Simulation summary

Within r2SCAN+rVV10, Ni3La4Sb8 in I-42m, tetragonal is found to have a field gradient Vzz (La) of -3.13 ×10²¹ V/m², a field gradient's asymmetry (La) of 0.17, a quadrupole coupling size (La) of 15.6 MHz and a highest NQR line (La) of 3.33 MHz. Within r2SCAN+U+rVV10, NiMgBr4 in R-3m, rhombohedral is found to have a field gradient Vzz (Mg) of -0.035 ×10²¹ V/m², a field gradient's asymmetry (Mg) of 0.00, a quadrupole coupling size (Mg) of 0.171 MHz, a highest NQR line (Mg) of 0.051 MHz, a field gradient Vzz (Ni) of 0.13 ×10²¹ V/m² and a field gradient's asymmetry (Ni) of 0.00. tetragonal Ni3Ta was studied in r²SCAN, where its field gradient Vzz (Ta) equals -0.97 ×10²¹ V/m², its field gradient's asymmetry (Ta) equals 0.00, its quadrupole coupling size (Ta) equals 74.1 MHz and its highest NQR line (Ta) equals 15.9 MHz. In2YCa3 in Pmc2_1, orthorhombic was studied in r²SCAN, where its field gradient Vzz (Y) equals -3.53 ×10²¹ V/m² and its field gradient's asymmetry (Y) equals 0.42.